| crystal | case | functional | remark | result |
|---|---|---|---|---|
| hexagonal boron nitride | Mn$_\text{B}$ defect | r2SCAN+rVV10 | - | μ_Mn in the PAW sphere at defect charge state q = -1 4.04 Bohr magnetons; μ_Mn in the PAW sphere at defect charge state q = -2 3.69 Bohr magnetons |
| m-hafnium oxide | Mn$_\text{i}$ defect | r2SCAN | a lower state may be missing | μ_Mn in the PAW sphere at defect charge state q = +4 2.68 Bohr magnetons; μ_Mn in the PAW sphere at defect charge state q = +3 3.53 Bohr magnetons; μ_Mn in the PAW sphere at defect charge state q = +2 2.81 Bohr magnetons; μ_Mn in the PAW sphere at defect charge state q = 0 2.93 Bohr magnetons; μ_Mn in the PAW sphere at defect charge state q = -1 2.38 Bohr magnetons; μ_Mn in the PAW sphere at defect charge state q = -2 1.40 Bohr magnetons |
| anatase (titanium dioxide) | Mn$_\text{i}$ defect | r2SCAN | a lower state may be missing | μ_Mn in the PAW sphere at defect charge state q = +5 1.98 Bohr magnetons; μ_Mn in the PAW sphere at defect charge state q = +4 2.68 Bohr magnetons; μ_Mn in the PAW sphere at defect charge state q = +3 3.55 Bohr magnetons; μ_Mn in the PAW sphere at defect charge state q = +2 3.18 Bohr magnetons |